Sn incorporated on the Ti sublattice (3-fold site) in Ti3AlC2 MAX phase (sublattice concentration 1/24) was studied in DFT-HSE06, where its average DOS within approximately ±0.4 eV of the Fermi level equals 0.223 states/eV per atom.

Within DFT-HSE06, HfZr3Co4Ni4In4 [P-43m] is found to have a heat of formation of -0.54 eV atom⁻¹.